Computed values

La2Tc2O9 [P-1] was studied in DFT (r2SCAN), where its splitting between the top valence band and the next same-spin band equals 0.00 eV.

Within DFT (r2SCAN), NbVPd4 [Pmmm] is found to have a net magnetization of 0.00 μ_B/atom.